Relaxed structures from a DFT study of these cases:
- an O vacancy near the interface of amorphous SiO2 on amorphous InGaZnO4
- an O vacancy with 2 N in place of 2 O beside it near the interface of amorphous SiO2 on amorphous InGaZnO4

They can include metastable forms and reference structures, such as a clean host or a free molecule. Learned potentials proposed many of the starting structures, and made any amorphous part.

A periodic cell (Ga20In20N2O147Si35Zn20, charge +6), relaxed in r2SCAN:
244
Lattice="11 0 0 0 11 0 0 0 26.3236" pbc="T T T"
O 6.767 4.632 0.054
Si 9.284 10.231 0.169
O 7.617 10.193 0.253
Zn 0.481 5.839 0.434
O 4.481 10.453 0.381
O 6.61 2.005 0.467
O 9.823 0.706 0.62
Zn 8.636 2.256 0.631
O 1.578 7.529 0.556
Ga 6.152 0.271 0.729
O 1.978 2.508 0.715
O 4.495 3.864 0.687
O 1.747 10.438 0.67
In 5.372 5.923 0.995
O 9.61 6.057 1.034
O 6.752 7.522 1.178
O 9.964 9.17 1.197
In 0.743 1.018 1.572
Ga 0.88 8.87 1.837
Zn 2.845 3.818 1.99
In 8.742 7.607 1.961
O 1.006 4.824 2.085
O 8.998 3.345 2.153
Zn 4.396 9.795 2.458
O 6.02 10.944 2.52
O 2.645 8.883 2.738
O 4.42 5.727 2.795
Ga 10.607 3.795 2.854
O 10.869 7.695 3.103
O 0.574 10.443 3.099
O 5.903 3.041 3.17
O 0.479 2.202 3.278
Zn 7.827 2.778 3.532
Zn 3.565 7.331 3.516
O 3.358 0.595 3.555
Zn 0.681 6.05 3.649
O 8.127 8.53 3.745
Zn 7.508 10.357 3.712
O 3.017 3.597 3.945
Ga 5.509 4.678 3.879
O 8.534 0.979 4.048
O 4.993 8.581 4.016
In 5.262 1.309 4.083
O 7.036 5.757 4.098
Ga 2.173 10.224 4.092
O 10.278 4.749 4.458
Zn 6.557 7.569 4.528
In 10.581 0.741 4.58
O 2.302 6.375 4.656
Ga 2.584 2.076 4.885
In 9.897 8.236 4.911
O 6.349 10.954 5.252
O 1.598 0.637 5.486
O 7.292 3.173 5.485
Ga 2.954 4.844 5.491
O 4.838 4.844 5.643
O 2.391 9.14 5.571
In 8.162 5.122 5.736
O 10.012 10.071 5.732
Zn 5.082 9.489 5.75
O 4.239 1.994 5.924
Zn 10.849 3.779 6.103
O 0.156 7.082 6.147
In 7.968 1.206 6.205
O 10.126 1.98 6.202
O 1.862 3.528 6.324
Ga 1.934 7.511 6.28
O 8.573 7.213 6.426
O 6.055 7.922 6.598
Ga 5.589 3.451 6.765
O 3.03 6.181 7.09
O 9.531 4.768 7.316
Zn 5.083 6.348 7.298
O 4.218 10.173 7.334
In 2.006 10.46 7.281
O 6.225 1.767 7.469
O 6.754 4.779 7.578
Ga 10.101 6.653 7.631
Ga 7.577 8.416 7.648
Zn 9.742 10.05 7.623
Ga 4.556 0.987 7.651
O 7.8 10.395 7.686
Ga 2.467 3.039 8.088
O 1.724 8.465 8.097
Zn 10.582 1.677 8.151
O 4.203 3.729 8.212
O 8.656 2.004 8.289
O 2.825 1.232 8.371
O 0.276 10.875 8.413
Ga 8.072 3.796 8.55
O 9.509 8.235 8.614
O 0.45 5.95 8.777
O 0.782 3.071 8.894
Ga 7.121 0.965 9.041
In 2.379 6.697 9.089
O 4.499 7.323 9.08
In 4.969 9.414 9.209
O 6.858 8.418 9.438
O 5.25 0.493 9.481
Zn 0.401 9.037 9.505
Ga 10.912 4.464 9.688
O 6.901 2.856 9.839
O 9.075 4.578 9.948
Zn 5.148 3.565 10.009
O 3.285 9.833 10.46
O 7.845 0.206 10.577
In 8.41 9.148 10.648
Ga 5.178 6.67 10.692
O 6.265 5.287 10.827
O 1.163 7.683 10.829
In 3.305 0.886 10.86
O 3.53 2.941 10.853
O 10.352 9.79 10.933
O 3.362 6.08 11.009
Ga 8.027 5.282 11.344
O 9.987 2.043 11.432
O 0.625 4.72 11.416
In 7.925 2.114 11.512
Zn 2.538 4.371 11.501
Ga 10.696 0.387 11.715
In 2.958 8.221 11.672
O 8.887 6.867 11.757
O 1.464 0.724 12.031
O 5.066 8.084 11.976
In 10.998 6.707 12.226
O 6.144 1.947 12.556
Zn 10.426 3.578 12.61
O 8.21 3.969 12.634
O 7.813 9.219 12.716
O 3.772 0.78 13.079
Ga 6.064 8.882 13.297
O 10.085 10.813 13.496
O 2.259 7.634 13.569
Zn 8.538 7.583 13.609
Si 5.26 1.104 13.657
O 10.508 5.301 13.729
Zn 8.011 10.941 13.717
N 2.858 4.439 13.819
O 10.449 8.123 13.784
O 6.005 10.632 13.875
In 1.889 1.264 14.002
O 0.105 2.456 14.124
O 8.415 1.756 14.288
In 6.873 3.317 14.297
Si 10.588 9.586 14.404
O 6.653 7.667 14.561
Si 2.397 8.815 14.567
O 1.24 9.894 14.662
N 3.091 4.851 14.804
O 5.353 2.056 14.938
Si 9.786 2.256 15.059
O 6.243 5.063 15.058
O 3.802 9.171 15.144
Si 9.887 5.259 15.216
O 8.6 6.29 15.301
O 9.308 3.761 15.539
Si 6.936 6.395 15.561
O 9.885 9.649 15.847
O 2.453 1.539 15.89
O 10.135 1.244 16.254
O 0.036 5.692 16.251
Si 4.143 9.632 16.737
O 5.39 10.602 16.656
O 7.913 10.971 16.805
Si 9.512 10.872 16.869
O 6.628 6.758 17.107
O 2.773 10.289 17.246
Si 2.541 0.925 17.362
O 4.476 8.244 17.409
Si 6.533 0.319 17.553
O 6.296 1.925 17.578
O 4.209 3.848 17.574
Si 0.426 5.633 17.808
O 2.023 5.277 17.932
O 1.241 1.24 18.239
Si 4.952 2.549 18.218
Si 5.538 7.299 18.175
O 3.812 1.42 18.252
O 10.132 10.655 18.326
O 0.257 7.119 18.421
O 10.523 4.527 18.545
Si 3.487 4.975 18.457
O 4.553 6.126 18.704
O 6.515 10.721 19.045
Si 0.001 0.77 19.148
O 10.036 2.046 19.392
O 6.242 8.103 19.388
O 5.407 3.074 19.694
O 2.445 8.059 19.672
Si 10.315 3.564 19.835
Si 0.931 7.508 19.837
O 3.214 4.408 20.14
Si 5.974 9.585 20.06
O 4.366 9.725 20.221
O 0.536 0.165 20.526
O 0.06 8.575 20.65
O 0.74 3.548 20.657
O 9.072 4.109 20.715
O 1.088 6.111 20.659
Si 4.765 3.928 20.87
Si 3.292 8.735 20.895
Si 1.736 4.721 21.063
O 5.428 5.352 21.156
O 6.625 9.784 21.501
Si 0.671 9.86 21.454
O 4.013 7.555 21.76
O 2.229 9.551 21.8
O 4.661 3.066 22.205
Si 8.694 4.052 22.287
Si 5.087 6.474 22.286
O 7.296 3.277 22.566
O 2.223 4.764 22.567
O 6.481 7.183 22.62
O 10.84 10.077 22.798
O 5.999 0.967 22.922
O 8.558 5.554 22.92
O 8.941 8.225 22.929
O 9.997 3.41 23.005
Si 6.702 10.512 22.954
Si 5.942 2.549 23.108
O 8.29 10.778 23.192
Si 7.944 7.012 23.265
Si 9.442 9.686 23.463
O 4.484 5.651 23.57
Si 2.984 5.119 23.955
O 6.026 9.643 24.128
O 5.604 2.969 24.629
Si 10.45 3.453 24.561
O 2.34 6.391 24.746
O 0.63 2.368 24.803
O 2.874 3.749 24.816
O 7.717 6.991 24.888
O 2.887 0.969 25.13
O 10.812 4.952 25.11
O 2.835 9.137 25.087
O 9.714 9.682 25.053
Si 2.144 2.416 25.408
O 9.031 3.196 25.353
In 8.652 5.286 25.747
Si 2.767 7.632 25.725
In 6.314 8.442 25.691
Si 2.987 10.536 25.92
Si 5.792 3.321 26.191
O 4.328 7.374 26.212

A periodic cell (Ga20In20N2O147Si35Zn20, charge +4), relaxed in r2SCAN:
244
Lattice="11 0 0 0 11 0 0 0 26.3236" pbc="T T T"
O 7.638 10.172 0.206
Si 9.308 10.207 0.171
O 4.568 10.389 0.319
O 6.654 1.993 0.449
Zn 0.458 5.823 0.505
O 1.562 7.502 0.507
O 9.849 0.678 0.638
Ga 6.201 0.261 0.742
Zn 8.675 2.243 0.686
O 4.527 3.817 0.687
O 1.807 10.425 0.671
O 2.021 2.515 0.762
In 5.379 5.891 0.982
O 9.572 6.046 1.027
O 6.735 7.513 1.172
O 9.972 9.131 1.193
In 0.798 0.981 1.601
Ga 0.895 8.806 1.864
In 8.718 7.594 1.982
Zn 2.838 3.818 2.094
O 0.979 4.814 2.148
O 8.956 3.334 2.219
Zn 4.43 9.761 2.474
O 6.096 10.943 2.513
O 2.63 8.772 2.728
O 4.399 5.644 2.763
Ga 10.581 3.776 2.901
O 10.867 7.616 3.083
O 0.603 10.404 3.097
O 5.915 3.007 3.207
O 3.463 0.347 3.331
O 0.42 2.169 3.262
Zn 3.608 7.281 3.512
Zn 7.82 2.691 3.601
Zn 0.708 6.014 3.774
O 8.165 8.553 3.769
Zn 7.463 10.351 3.793
Ga 5.535 4.665 3.878
O 2.977 3.6 4.041
O 5.046 8.524 3.985
In 5.152 1.288 4.051
O 7.067 5.749 4.051
Ga 2.218 10.195 4.071
O 8.578 0.917 4.174
O 10.284 4.692 4.533
In 10.645 0.731 4.634
Zn 6.611 7.551 4.599
O 2.362 6.382 4.699
In 9.962 8.242 4.892
Ga 2.548 2.272 5.214
O 6.255 10.979 5.254
O 1.727 0.671 5.439
O 7.343 3.193 5.533
O 4.891 4.85 5.628
O 2.553 9.16 5.569
Ga 3.022 4.941 5.661
In 8.243 5.129 5.682
Zn 5.016 9.456 5.736
O 10.53 9.964 5.759
O 4.286 2.017 5.933
O 0.234 7.017 6.088
Zn 10.89 3.756 6.235
In 7.963 1.215 6.277
O 10.189 1.939 6.294
O 8.625 7.212 6.321
Ga 1.987 7.562 6.32
O 1.916 3.612 6.492
O 6.092 7.928 6.592
Ga 5.645 3.516 6.785
O 3.128 6.27 7.15
O 9.553 4.801 7.34
In 2.007 10.483 7.286
O 4.253 10.197 7.36
O 7.993 10.346 7.392
O 6.24 1.81 7.506
Zn 5.167 6.413 7.482
Ga 4.569 1.01 7.615
O 6.789 4.873 7.584
Ga 10.18 6.663 7.594
Ga 7.664 8.466 7.554
Zn 9.877 10.062 7.562
O 1.706 8.494 8.051
O 4.285 3.823 8.189
O 2.837 1.278 8.297
Zn 10.558 1.69 8.294
O 8.629 2.1 8.362
Ga 2.554 3.107 8.44
O 9.566 8.22 8.51
O 0.316 10.908 8.493
Ga 8.103 3.917 8.574
O 0.519 6 8.767
O 0.744 3.129 8.95
Ga 7.007 1.261 9.194
In 2.429 6.814 9.21
O 4.538 7.409 9.2
In 4.998 9.465 9.234
O 6.925 8.6 9.315
O 5.235 0.586 9.507
Zn 0.324 8.984 9.493
Ga 10.927 4.573 9.725
O 6.862 3.059 9.92
Zn 5.104 3.933 10.028
O 9.087 4.664 9.981
O 3.245 9.971 10.293
O 3.272 2.986 10.474
O 7.825 0.344 10.586
In 8.313 9.227 10.69
In 3.354 0.962 10.77
O 3.452 5.715 10.779
O 1.268 7.784 10.815
O 6.253 5.524 10.948
Ga 4.961 6.785 10.942
O 10.261 9.759 10.926
Ga 8.044 5.418 11.369
O 10.087 2.007 11.483
O 0.614 4.789 11.453
In 8.001 2.22 11.575
Zn 2.481 4.314 11.595
Ga 10.672 0.299 11.793
O 8.971 6.953 11.756
In 2.562 9.027 11.955
O 1.51 0.197 12.078
O 4.754 8.261 12.06
In 0.171 6.813 12.364
O 6.119 2.124 12.498
Zn 10.5 3.605 12.639
O 8.258 4.062 12.634
O 7.57 9.229 12.679
O 3.717 1.098 12.965
O 2.071 7.645 13.416
Ga 5.797 8.95 13.411
Zn 8.442 7.669 13.542
O 9.991 10.744 13.537
Si 5.221 1.278 13.587
N 2.843 4.313 13.708
Zn 7.921 10.911 13.682
O 10.556 5.296 13.752
O 10.313 8.109 13.843
O 5.893 10.776 13.772
In 1.853 0.919 14.082
O 0.127 2.338 14.098
O 8.393 1.754 14.165
In 6.903 3.406 14.277
Si 10.607 9.552 14.468
O 6.612 7.755 14.603
O 1.233 9.798 14.596
N 3.002 4.538 14.765
O 5.356 2.175 14.902
O 3.701 9.109 14.93
Si 9.764 2.206 14.982
O 6.154 5.14 14.965
Si 2.164 8.261 14.967
Si 9.838 5.247 15.186
O 8.537 6.253 15.246
O 9.263 3.723 15.443
Si 6.892 6.426 15.527
O 2.466 1.514 15.891
O 9.883 9.627 15.908
O 10.029 1.246 16.241
O 10.925 5.635 16.292
Si 4.08 9.559 16.487
O 5.307 10.595 16.474
O 7.834 10.926 16.707
Si 9.434 10.86 16.854
O 6.627 6.696 17.104
O 2.79 10.233 17.188
Si 2.529 0.842 17.341
O 4.53 8.252 17.279
Si 6.429 0.26 17.419
O 6.228 1.871 17.514
O 4.192 3.819 17.559
Si 0.384 5.602 17.814
O 1.972 5.211 17.936
Si 5.501 7.289 18.107
O 1.192 1.127 18.19
Si 4.91 2.5 18.19
O 3.755 1.393 18.275
O 9.986 10.68 18.348
Si 3.457 4.953 18.416
O 0.229 7.078 18.45
O 10.498 4.508 18.594
O 4.486 6.137 18.644
O 6.415 10.653 18.913
Si 10.958 0.728 19.131
O 10.045 2.029 19.434
O 6.18 8.059 19.363
O 5.405 3.025 19.659
O 2.439 8.035 19.673
Si 0.931 7.469 19.841
Si 10.325 3.542 19.875
Si 5.94 9.558 19.995
O 3.22 4.374 20.118
O 4.349 9.714 20.257
O 0.52 0.107 20.497
O 0.756 3.519 20.684
O 1.113 6.084 20.682
O 0.053 8.523 20.666
Si 4.772 3.887 20.831
O 9.096 4.093 20.778
Si 3.286 8.701 20.897
Si 1.765 4.69 21.06
O 5.43 5.315 21.11
Si 0.665 9.82 21.444
O 6.664 9.798 21.404
O 4.019 7.516 21.751
O 2.219 9.509 21.808
O 4.693 3.034 22.177
Si 5.11 6.437 22.246
Si 8.72 4.018 22.345
O 6.521 7.133 22.537
O 7.324 3.232 22.598
O 2.272 4.715 22.558
O 10.841 10.057 22.788
O 6.009 0.922 22.9
O 8.966 8.184 22.942
Si 6.71 10.462 22.891
O 8.567 5.511 23.012
Si 5.954 2.504 23.099
O 10.027 3.381 23.059
O 8.293 10.732 23.169
Si 7.94 6.993 23.277
O 4.53 5.617 23.545
Si 9.452 9.656 23.465
Si 3.022 5.108 23.941
O 6.04 9.542 24.024
O 5.6 2.91 24.618
Si 10.493 3.442 24.615
O 2.37 6.404 24.674
O 2.904 3.759 24.837
O 0.68 2.365 24.851
O 7.67 7 24.887
O 9.748 9.679 25.047
O 10.848 4.949 25.139
O 2.859 9.13 25.076
O 2.947 0.979 25.168
O 9.079 3.185 25.409
Si 2.196 2.424 25.459
In 8.654 5.29 25.716
Si 2.765 7.617 25.698
In 6.265 8.465 25.7
Si 3.039 10.522 25.925
Si 5.814 3.291 26.175
O 4.32 7.34 26.197
O 6.77 4.621 26.317

A periodic cell (Ga20In20N2O147Si35Zn20, charge +5, net moment 1 μB), relaxed in r2SCAN:
244
Lattice="11 0 0 0 11 0 0 0 26.3236" pbc="T T T"
O 6.762 4.637 0.002
O 7.632 10.188 0.21
Si 9.301 10.226 0.163
O 4.541 10.425 0.342
O 6.641 2.012 0.461
Zn 0.472 5.846 0.463
O 1.569 7.528 0.518
O 9.836 0.7 0.625
Ga 6.19 0.275 0.73
Zn 8.664 2.263 0.663
O 2.007 2.523 0.744
O 4.514 3.842 0.693
O 1.789 10.439 0.673
In 5.374 5.914 0.979
O 9.594 6.07 1.021
O 6.74 7.526 1.173
O 9.973 9.162 1.192
In 0.774 1.007 1.577
Ga 0.899 8.843 1.849
In 8.728 7.613 1.968
Zn 2.846 3.824 2.062
O 1.005 4.844 2.115
O 8.977 3.386 2.171
Zn 4.42 9.797 2.466
O 6.101 10.953 2.508
O 2.634 8.812 2.732
O 4.416 5.691 2.775
Ga 10.598 3.816 2.866
O 10.879 7.663 3.087
O 0.601 10.438 3.104
O 0.44 2.21 3.239
O 5.918 3.045 3.193
O 3.479 0.387 3.385
Zn 3.598 7.311 3.51
Zn 7.832 2.768 3.551
Zn 0.73 6.052 3.713
Zn 7.526 10.384 3.739
O 8.162 8.564 3.753
Ga 5.545 4.698 3.876
In 5.211 1.303 4.04
O 2.986 3.624 4.022
O 5.033 8.556 3.998
O 8.583 0.992 4.098
O 7.078 5.778 4.062
Ga 2.218 10.22 4.071
O 10.303 4.745 4.498
In 10.646 0.773 4.595
Zn 6.606 7.579 4.566
O 2.351 6.403 4.7
In 9.959 8.27 4.889
Ga 2.571 2.257 5.156
O 6.337 10.994 5.246
O 1.703 0.687 5.451
O 7.36 3.228 5.501
Ga 3.023 4.941 5.621
O 4.899 4.876 5.633
O 2.436 9.182 5.58
In 8.251 5.16 5.691
Zn 5.088 9.491 5.714
O 10.197 10.075 5.738
O 4.305 2.019 5.905
O 0.215 7.086 6.122
In 8.007 1.248 6.209
O 10.211 1.998 6.242
Zn 10.912 3.808 6.174
Ga 1.982 7.563 6.329
O 8.618 7.249 6.357
O 1.941 3.602 6.466
O 6.093 7.954 6.614
Ga 5.676 3.525 6.762
O 3.105 6.26 7.147
O 9.579 4.818 7.328
O 4.264 10.195 7.311
In 2.044 10.503 7.299
Zn 5.158 6.394 7.45
O 6.286 1.833 7.465
Ga 4.638 1.002 7.565
O 6.818 4.866 7.583
Ga 10.153 6.692 7.605
Ga 7.651 8.482 7.593
Zn 9.816 10.124 7.607
O 7.89 10.472 7.611
O 1.743 8.509 8.09
Zn 10.639 1.728 8.216
O 4.316 3.849 8.177
O 2.926 1.287 8.309
O 8.707 2.081 8.32
Ga 2.596 3.115 8.358
O 9.547 8.274 8.534
O 0.33 10.923 8.458
Ga 8.112 3.867 8.558
O 0.478 6.044 8.803
O 0.816 3.142 8.948
Ga 7.179 1.054 9.047
In 2.419 6.792 9.208
O 4.533 7.364 9.194
In 5.003 9.403 9.168
O 6.918 8.518 9.349
O 5.358 0.499 9.432
Zn 0.354 8.997 9.476
Ga 10.936 4.562 9.703
O 6.915 2.956 9.863
Zn 5.197 3.858 9.988
O 9.097 4.614 9.971
O 3.3 10.004 10.29
O 3.405 2.982 10.512
O 7.918 0.266 10.56
In 3.622 0.975 10.715
In 8.362 9.156 10.666
O 3.372 5.773 10.842
O 1.274 7.777 10.842
O 6.234 5.466 10.944
Ga 4.94 6.738 10.936
O 10.306 9.695 10.948
Ga 8.036 5.354 11.349
O 0.618 4.747 11.442
O 10.119 1.936 11.517
In 8.019 2.153 11.5
Zn 2.49 4.271 11.558
O 8.967 6.894 11.746
Ga 10.675 0.224 11.845
In 2.558 9.04 11.911
O 4.727 8.223 12.07
O 1.483 0.002 12.245
In 0.147 6.769 12.327
O 6.153 1.959 12.453
Zn 10.504 3.558 12.63
O 8.247 3.991 12.606
O 7.617 9.191 12.663
O 3.735 1.004 12.942
Ga 5.872 8.883 13.339
Zn 8.45 7.597 13.537
O 2.07 7.687 13.452
Si 5.238 1.185 13.574
O 9.949 10.687 13.577
N 2.866 4.308 13.713
O 10.564 5.26 13.74
Zn 7.905 10.898 13.694
O 5.886 10.677 13.822
O 10.324 8.052 13.867
In 1.87 0.928 14.097
O 0.151 2.297 14.101
O 8.408 1.733 14.193
In 6.914 3.344 14.25
Si 10.513 9.497 14.524
O 6.608 7.666 14.552
N 3.04 4.637 14.741
O 1.131 9.762 14.788
O 5.364 2.12 14.859
Si 2.15 8.419 14.892
Si 9.79 2.169 14.996
O 6.177 5.059 14.995
O 3.63 9.139 15.05
Si 9.866 5.218 15.188
O 8.546 6.204 15.24
O 9.33 3.689 15.472
Si 6.899 6.368 15.522
O 2.511 1.436 15.907
O 9.751 9.554 15.941
O 10.068 1.168 16.219
O 10.956 5.671 16.274
O 5.282 10.59 16.55
Si 4.062 9.565 16.604
O 7.807 10.985 16.735
Si 9.399 10.836 16.876
O 6.623 6.696 17.085
O 4.495 8.205 17.299
O 2.756 10.204 17.3
Si 2.51 0.827 17.39
Si 6.411 0.291 17.468
O 6.181 1.897 17.528
O 4.125 3.809 17.572
Si 0.375 5.622 17.816
O 1.971 5.269 17.941
Si 5.514 7.271 18.117
O 1.155 1.154 18.181
Si 4.867 2.513 18.22
O 3.728 1.387 18.321
Si 3.441 4.964 18.443
O 0.206 7.101 18.445
O 9.974 10.668 18.36
O 10.489 4.513 18.57
O 4.518 6.109 18.662
O 6.424 10.685 18.958
Si 10.93 0.741 19.135
O 6.2 8.075 19.345
O 10.011 2.041 19.417
O 5.372 3.055 19.675
O 2.422 8.014 19.681
Si 0.902 7.479 19.848
Si 10.301 3.554 19.861
Si 5.936 9.561 20.009
O 3.193 4.404 20.137
O 4.337 9.697 20.223
O 0.509 0.134 20.497
O 0.733 3.527 20.67
O 1.054 6.09 20.685
O 0.036 8.552 20.659
O 9.072 4.109 20.756
Si 4.748 3.914 20.855
Si 3.272 8.704 20.893
Si 1.725 4.705 21.07
O 5.416 5.337 21.129
Si 0.654 9.844 21.442
O 6.631 9.788 21.431
O 4.005 7.534 21.763
O 2.21 9.531 21.791
O 4.667 3.055 22.195
Si 8.7 4.035 22.327
Si 5.094 6.457 22.266
O 7.303 3.253 22.59
O 2.235 4.74 22.567
O 6.5 7.156 22.568
O 10.832 10.078 22.787
O 5.995 0.942 22.893
O 8.953 8.203 22.933
Si 6.694 10.482 22.904
O 10.011 3.397 23.035
O 8.556 5.53 22.985
Si 5.939 2.522 23.103
O 8.279 10.748 23.166
Si 7.937 7.006 23.273
Si 9.441 9.673 23.458
O 4.505 5.632 23.556
Si 2.998 5.122 23.948
O 6.022 9.584 24.055
O 5.592 2.923 24.626
Si 10.475 3.455 24.591
O 2.352 6.415 24.695
O 0.66 2.376 24.833
O 2.889 3.768 24.833
O 7.685 7.009 24.888
O 9.735 9.69 25.042
O 10.834 4.96 25.121
O 2.853 9.148 25.076
O 2.925 0.987 25.154
Si 2.175 2.432 25.441
O 9.059 3.201 25.383
In 8.652 5.299 25.727
Si 2.766 7.637 25.701
In 6.281 8.467 25.695
Si 3.023 10.54 25.923
Si 5.802 3.31 26.181
O 4.322 7.362 26.194

A periodic cell (Ga20In20N2O147Si35Zn20, charge +6), relaxed in r2SCAN:
244
Lattice="11 0 0 0 11 0 0 0 26.3236" pbc="T T T"
O 6.777 4.641 0.05
Si 9.287 10.242 0.168
O 7.621 10.204 0.257
Zn 0.485 5.847 0.429
O 4.485 10.459 0.376
O 6.613 2.016 0.465
O 9.826 0.717 0.619
Zn 8.638 2.268 0.633
O 1.581 7.537 0.551
Ga 6.153 0.281 0.72
O 1.983 2.521 0.71
O 4.503 3.879 0.673
O 1.747 10.452 0.665
In 5.381 5.935 0.989
O 9.616 6.063 1.034
O 6.758 7.534 1.178
O 9.968 9.178 1.193
In 0.743 1.035 1.568
Ga 0.876 8.881 1.824
Zn 2.849 3.848 1.966
In 8.751 7.615 1.96
O 1.004 4.838 2.083
O 9.004 3.344 2.163
Zn 4.416 9.778 2.438
O 6.021 10.945 2.513
O 2.655 8.896 2.717
O 4.403 5.743 2.776
Ga 10.614 3.802 2.859
O 10.864 7.717 3.11
O 0.563 10.454 3.086
O 5.905 3.049 3.165
O 0.494 2.212 3.287
O 3.359 0.618 3.533
Zn 7.825 2.788 3.543
Zn 3.546 7.338 3.518
Zn 0.667 6.066 3.643
O 8.13 8.548 3.737
Zn 7.522 10.373 3.69
O 3.031 3.631 3.918
Ga 5.475 4.68 3.865
O 8.541 0.988 4.048
O 4.998 8.569 4.017
In 5.269 1.313 4.073
O 7.013 5.745 4.085
Ga 2.175 10.241 4.052
O 10.276 4.759 4.459
Zn 6.575 7.564 4.51
In 10.573 0.743 4.588
O 2.278 6.398 4.663
Ga 2.575 2.102 4.827
In 9.897 8.267 4.925
O 6.37 10.963 5.242
O 1.589 0.666 5.433
O 7.273 3.155 5.502
Ga 2.931 4.86 5.477
O 2.312 9.146 5.528
O 4.818 4.863 5.636
In 8.141 5.115 5.728
Zn 5.124 9.501 5.726
O 10 10.09 5.799
O 4.238 2.027 5.885
Zn 10.822 3.783 6.11
In 7.973 1.186 6.228
O 10.116 1.978 6.219
O 0.14 7.14 6.205
O 1.838 3.537 6.285
Ga 1.924 7.532 6.308
O 8.544 7.2 6.351
O 6.029 7.93 6.641
Ga 5.568 3.445 6.75
O 2.999 6.169 7.089
O 4.172 10.222 7.23
In 1.949 10.488 7.189
O 9.497 4.768 7.316
Zn 5.036 6.333 7.266
O 6.192 1.743 7.482
Ga 4.505 1.023 7.619
O 6.718 4.776 7.579
Ga 10.039 6.657 7.635
Ga 7.553 8.413 7.653
Zn 9.773 9.972 7.723
O 7.779 10.372 7.73
Ga 2.437 3.041 8.045
O 1.84 8.501 8.125
Zn 10.553 1.669 8.171
O 4.173 3.721 8.194
O 2.776 1.236 8.288
O 8.617 1.986 8.302
O 0.297 10.878 8.428
Ga 8.006 3.769 8.564
O 9.283 8.193 8.601
O 0.364 5.989 8.801
O 0.762 3.093 8.87
Ga 7.062 0.921 9.04
In 2.333 6.633 9.089
O 4.477 7.348 9.074
In 4.717 9.428 9.112
O 5.162 0.43 9.488
O 6.783 8.415 9.543
Ga 10.858 4.467 9.666
O 6.82 2.846 9.843
Zn 0.955 9.36 9.778
O 9.037 4.526 9.945
Zn 5.106 3.724 10.021
Ga 5.761 7.047 10.393
O 3.08 9.749 10.501
O 7.822 0.183 10.561
In 8.528 9.17 10.618
O 6.336 5.404 10.734
In 3.366 0.828 10.948
O 3.589 2.876 10.896
O 3.293 5.883 10.851
O 1.222 7.683 10.875
O 10.461 9.876 10.9
Zn 2.435 4.239 11.33
O 9.95 2.05 11.449
O 0.562 4.683 11.402
Ga 8.057 5.266 11.366
In 7.894 2.106 11.484
In 3.138 7.873 11.643
O 8.925 6.858 11.747
Ga 10.735 0.444 11.776
O 5.192 8.093 11.909
O 1.49 0.88 12.051
In 0.041 6.696 12.227
O 6.159 1.903 12.583
Zn 10.4 3.569 12.633
O 8.181 3.952 12.644
O 7.889 9.224 12.686
O 3.811 0.678 13.126
Ga 6.141 8.884 13.271
O 10.121 10.815 13.513
O 2.347 7.602 13.57
Zn 8.591 7.582 13.604
Si 5.296 1.054 13.689
O 10.509 5.3 13.728
Zn 8.069 10.941 13.729
O 10.495 8.127 13.78
O 6.08 10.606 13.911
In 1.955 1.369 14.026
O 0.1 2.457 14.142
N 2.839 3.946 14.163
O 8.427 1.756 14.335
In 6.874 3.295 14.323
Si 10.655 9.587 14.407
O 6.696 7.645 14.522
Si 2.475 8.834 14.5
O 1.305 9.896 14.61
N 3.121 4.814 14.766
O 5.356 2.024 14.957
Si 9.798 2.264 15.096
O 6.282 5.048 15.088
O 3.858 9.194 15.128
Si 9.911 5.263 15.225
O 8.633 6.302 15.312
O 9.325 3.773 15.567
Si 6.969 6.395 15.554
O 2.469 1.561 15.932
O 9.967 9.659 15.859
O 0.072 5.696 16.246
O 10.159 1.259 16.292
Si 4.17 9.63 16.727
O 5.431 10.586 16.675
O 7.956 10.943 16.817
Si 9.559 10.868 16.884
O 6.655 6.788 17.091
O 2.806 10.291 17.243
Si 2.576 0.922 17.389
O 4.48 8.235 17.401
Si 6.577 0.308 17.561
O 6.337 1.916 17.576
O 4.237 3.834 17.564
Si 0.462 5.639 17.801
O 2.057 5.277 17.922
Si 4.993 2.543 18.217
Si 5.558 7.305 18.163
O 1.286 1.231 18.284
O 3.857 1.411 18.271
O 10.169 10.652 18.345
Si 3.522 4.969 18.444
O 0.293 7.126 18.415
O 10.556 4.537 18.542
O 4.592 6.115 18.692
O 6.558 10.729 19.06
Si 0.027 0.774 19.169
O 10.062 2.054 19.39
O 6.257 8.109 19.38
O 5.449 3.09 19.685
O 2.476 8.072 19.668
Si 10.342 3.573 19.83
Si 0.963 7.517 19.83
O 3.243 4.407 20.13
Si 6 9.588 20.06
O 4.394 9.738 20.224
O 0.535 0.179 20.561
O 1.123 6.118 20.649
O 0.091 8.579 20.649
O 0.765 3.556 20.656
O 9.098 4.121 20.711
Si 4.793 3.935 20.86
Si 3.319 8.747 20.893
Si 1.766 4.726 21.053
O 5.448 5.36 21.159
O 6.648 9.775 21.505
Si 0.695 9.861 21.464
O 4.033 7.564 21.761
O 2.257 9.563 21.799
O 4.683 3.069 22.194
Si 8.713 4.059 22.279
Si 5.104 6.481 22.287
O 7.315 3.284 22.556
O 2.249 4.772 22.559
O 6.496 7.19 22.625
O 10.874 10.057 22.818
O 6.025 0.973 22.913
O 8.573 5.558 22.922
O 8.958 8.228 22.927
Si 6.728 10.518 22.948
O 10.011 3.414 23.003
Si 5.963 2.555 23.098
O 8.318 10.784 23.179
Si 7.961 7.017 23.265
Si 9.462 9.686 23.462
O 4.501 5.66 23.573
Si 3 5.127 23.95
O 6.051 9.662 24.131
O 5.622 2.976 24.619
Si 10.459 3.457 24.559
O 2.352 6.396 24.743
O 0.639 2.372 24.801
O 2.883 3.756 24.811
O 7.734 7 24.888
O 2.897 0.978 25.128
O 10.822 4.957 25.108
O 2.837 9.146 25.084
O 9.715 9.686 25.055
Si 2.152 2.425 25.404
O 9.041 3.202 25.353
In 8.663 5.292 25.742
Si 2.773 7.64 25.721
In 6.328 8.449 25.685
Si 2.989 10.545 25.917
Si 5.802 3.332 26.181
O 4.335 7.388 26.21
